First-principles data

Compound & Space group & System & Theory & Remark & Substitution energy E$_{sub}$ [eV] \\
\hline
TaMoS$_2$Se$_2$ & P-6m2 & $\mathrm{P_{S}}$ center, under -3% of biaxial strain in the (0001) plane (on the ordered crystal's own axes), 1 in 8 & PBE+D3(BJ) & - & 1.58 \\
α-Ga4GeO8 & C2/m & Si substituting for Ga (6-fold site), 1 in 8 & PBEsol & doubtful: it includes the strain energy of another functional's geometry & -0.52 \\
Ta$_2$O$_5$ & Cmmm & $\mathrm{Mo_{Ta}}$ center, 1 in 8 & PBEsol & doubtful: it includes the strain energy of another functional's geometry & 3.66 \\
Mg2ZnO3 & Immm & N substituting for O (site 1 of 2), 1 in 15 & PBEsol+D3(BJ) & doubtful: it includes the strain energy of another functional's geometry & 5.08 \\
ordered ZnS$_{0.8}$Se$_{0.2}$ & I-4 & $\mathrm{Ga_{Zn}}$ center (next to 4 S), 1 in 15 & PBE & - & 1.50 \\
Sb$_2$S$_3$ & C2/m & $\mathrm{Bi_{S}}$ center (3-fold site), 1 in 18 & r2SCAN+D3(BJ) & - & 1.60 \\
ordered Cd$_{0.5}$Hg$_{0.5}$Se$_{0.25}$Te$_{0.75}$ & P3m1 & $\mathrm{As_{Se}}$ center, 1 in 4 & LDA & doubtful: it includes the strain energy of another functional's geometry & 0.97 \\
CdAl$_2$S$_4$ & I4$_1$/amd & $\mathrm{In_{Cd}}$ center, 1 in 4 & PET-OMat-S (machine-learned potential) & - & 0.80 \\
TiMo & Pm-3m & $\mathrm{Mn_{Mo}}$ center, 1 in 16 & MACE-MPA-0 (machine-learned potential) & - & -0.32 \\
HgS & P6$_3$mc & $\mathrm{Sb_{Hg}}$ center (site 2 of 3), 1 in 18 & PBE+D3(BJ) & doubtful: it includes the strain energy of another functional's geometry & 1.00 \\
RbReO$_4$ & C2/c & $\mathrm{Tc_{Re}}$ center, 1 in 4 & rev-vdW-DF2 & - & 1.52 \\
Ti$_2$CdPb & Pmmm & $\mathrm{Al_{Cd}}$ center, 1 in 8 & r²SCAN & doubtful: it includes the strain energy of another functional's geometry & -0.55 \\
ZrVS$_4$ & P-6m2 & $\mathrm{As_{S}}$ center (next to 3 Zr), under +1% of biaxial strain in the (0001) plane, 1 in 16 & PBE+D3(BJ) & - & 2.48 \\
beta-AuSe & C2/m & Sb substituting for Se, 1 in 18 & MACE-MPA-0 (machine-learned potential) & doubtful: it includes the strain energy of another functional's geometry & 0.61 \\
ordered NbAs$_{0.25}$P$_{0.75}$ & Pmm2 & $\mathrm{Te_{As}}$ center, 1 in 4 & SevenNet-0 (machine-learned potential) & - & 0.87 \\
Ga$_3$AlN$_3$As & P3m1 & $\mathrm{O_{N}}$ center (site 3 of 3), 1 in 12 & SevenNet-l3i5 (machine-learned potential) & doubtful: it relaxed to a cell whose proportions differ from the given one's by over 8% & -1.43 \\
InAl$_5$N$_6$ & P3m1 & $\mathrm{Ge_{Al}}$ center (site 1 of 5), 1 in 20 & PBEsol & - & 3.27 \\
cubic V$_3$Si & - & $\mathrm{Mn_{V}}$ center, 1 in 24 & r²SCAN & - & 0.04 \\
body-centered cubic Li & - & $\mathrm{Hf_{Li}}$ center, 1 in 54 & PW91 & - & 2.13 \\
ordered Sn$_{0.75}$Ge$_{0.25}$O$_2$ & Immm & $\mathrm{Bi_{Sn}}$ center (site 2 of 2), 1 in 6 & r2SCAN+rVV10 & doubtful: it includes the strain energy of another functional's geometry & 3.57 \\
ordered Sn$_{0.25}$Ge$_{0.25}$Si$_{0.5}$O$_2$ & Cmmm & $\mathrm{In_{Ge}}$ center, 1 in 4 & PBEsol & - & 2.69 \\
Sc$_4$In$_3$N$_7$ & P-1 & $\mathrm{O_{N}}$ center (next to 3 In and 3 Sc), 1 in 14 & PBEsol & - & -2.31 \\
ZrNi$_2$ & Fd-3m & $\mathrm{Pt_{Ni}}$ center, 1 in 16 & PBEsol & - & -0.90 \\
KLaTi$_2$O$_6$ & Pmm2 & $\mathrm{H_{O}}$ center (site 4 of 4), 1 in 24 & PBE & doubtful: it includes the strain energy of another functional's geometry & 3.59 \\
ZnGa2O4 & I41/amd & In substituting for Zn, 1 in 4 & r²SCAN & doubtful: it includes the strain energy of another functional's geometry & 1.83 \\
BiSb$_5$Se$_3$Te$_6$ & P1 & $\mathrm{Si_{Sb}}$ center (site 5 of 5), 1 in 10 & optB86b-vdW & doubtful: it includes the strain energy of another functional's geometry & 0.91 \\
ordered MgSn$_{0.5}$Si$_{0.5}$N$_2$ & I-4 & $\mathrm{S_{N}}$ center, 1 in 20 & PET-OMat-S (machine-learned potential) & - & 0.78 \\
Si$_2$CGe & Cm & $\mathrm{Bi_{Ge}}$ center (site 3 of 4), 1 in 8 & PBE & - & 1.89 \\
cuprostibite (Cu$_2$Sb) & - & $\mathrm{Ni_{Cu}}$ center (12-fold site), under -1.5% of biaxial strain in the (001) plane, 1 in 16 & PET-OMat-S (machine-learned potential) & - & -0.40 \\
ordered Hf$_{0.2}$Ti$_{0.8}$N & R-3m & $\mathrm{Ta_{Hf}}$ center, 1 in 4 & PET-OMAD-S (machine-learned potential) & - & 1.33 \\
ordered In$_{0.2}$Ga$_{0.2}$Al$_{0.6}$As & R3m & $\mathrm{Ge_{Al}}$ center (site 3 of 3), 1 in 12 & r2SCAN+SOC & doubtful: it includes the strain energy of another functional's geometry & 2.00 \\
ordered Ga$_{0.5}$Al$_{0.5}$As$_{0.5}$Sb$_{0.5}$ & Pmm2 & $\mathrm{Zn_{Ga}}$ center, 1 in 8 & PBE+D3 & doubtful: it includes the strain energy of another functional's geometry & 0.69 \\